* InAl2B2N5 in #44, uniaxial [001] strain of -1.5%: r2SCAN (remark: without LO-TO splitting) top zone-centre optical mode 953 cm⁻¹
* CdSn3O4 in Amm2, -1% biaxial strain in the (001) plane: rVV10 average volume per atom 18.1 A^3/atom
* B3PAsSb in P3m1: PBEsol elastic constant C13 41.66 GPa, elastic constant C33 327.7 GPa, elastic constant C44 104.3 GPa, isotropic Poisson ratio (VRH) 0.162, estimated Vickers hardness (empirical correlation) 17.46 GPa, longitudinal wave velocity of the polycrystalline aggregate 7.537 km/s
* rock-salt indium nitride in #225: r2SCAN calculated density 8.482 g/cm³, average distance from In to its 6 nearest neighbors 2.328 Å; vs lab value: InN (hexagonal, P63mc): density = 6.89 g/cm³
* Ti6AgGe in #187: PBEsol (remark: doubtful) ρph(300 K) in the ab plane 89.81 μΩ·cm, phonon-limited electrical resistivity ρc at 300 K 169.6 μΩ·cm, electron-phonon coupling parameter 0.371, electron mean free path at 300 K 2.097 nm
* WAlO4 in #12, (010) in-plane biaxial strain of -0.5%: WC calculated Eg^dir 1.160 eV
* Y4Te3 in #166: PET-OMAD-S (machine-learned potential) (remark: without LO-TO splitting) top zone-centre optical mode 190 cm⁻¹
* Hf2PtAu in #65: OFR2 average volume per atom 18.3 A^3/atom